At the PBEsol level, Co2CuIn4 (C2/m) shows a min. optical phonon freq. at Γ (imag. as negative) of 36.19 cm⁻¹.

At the PBEsol level, Ir7Ni (Fm-3m) shows a min. optical phonon freq. at Γ (imag. as negative) of 92.64 cm⁻¹.

According to PBEsol, Fe3Pt4Ga (Pmmm) has a min. optical phonon freq. at Γ (imag. as negative) of 48.00 cm⁻¹.

According to PBEsol, Mg2Ag3Cd3 (P-6m2) has a min. optical phonon freq. at Γ (imag. as negative) of 69.71 cm⁻¹.

At the SevenNet-0 (machine-learned potential) level, Zr6Ge2N (P-31m) shows a min. optical phonon freq. at Γ (imag. as negative) of -69.21 cm⁻¹.

At the PET-OMat-S (machine-learned potential) level, Sr2AgGa (R3m) shows a min. optical phonon freq. at Γ (imag. as negative) of 69.48 cm⁻¹.

At the SevenNet-0 (machine-learned potential) level, LuNbSe4 (C2/c) shows a min. optical phonon freq. at Γ (imag. as negative) of 46.63 cm⁻¹.

According to PET-MAD-S 1.6 (machine-learned potential), CaTl2Bi2 (I4/mmm) has a min. optical phonon freq. at Γ (imag. as negative) of -33.59 cm⁻¹.

According to PBEsol, TlRbLi2Te2 (P4mm) has a min. optical phonon freq. at Γ (imag. as negative) of 34.20 cm⁻¹, an average ε∞ of 7.699 and a direction-averaged n(0) of 2.775.

According to MACE-MPA-0 (machine-learned potential), AlPS2Se2 (P1) has a min. optical phonon freq. at Γ (imag. as negative) of 65.00 cm⁻¹.

At the PET-OMat-S (machine-learned potential) level, La2CoAg (R-3m) shows a min. optical phonon freq. at Γ (imag. as negative) of 63.91 cm⁻¹.

At the PBEsol level, MoPtSi (Cmmm) shows a min. optical phonon freq. at Γ (imag. as negative) of -38.23 cm⁻¹.

At the PBEsol level, MgAg2SiTe3S (P1) shows a min. optical phonon freq. at Γ (imag. as negative) of 24.93 cm⁻¹.

At the HSE06 level, uranium trisilicide (USi3) (Pm-3m) (biaxially strained by +1.5% in the (001) plane) (remark: doubtful: the cells may be in different spin or electronic states, so their differences needn't come from the stated change) shows a min. optical phonon freq. at Γ (imag. as negative) of 179.8 cm⁻¹.

According to PET-OMat-S (machine-learned potential), VPSe (Immm) has a min. optical phonon freq. at Γ (imag. as negative) of 151.9 cm⁻¹.

According to MACE-MPA-0 (machine-learned potential), VPtPdCu (F-43m) has a min. optical phonon freq. at Γ (imag. as negative) of 108.6 cm⁻¹.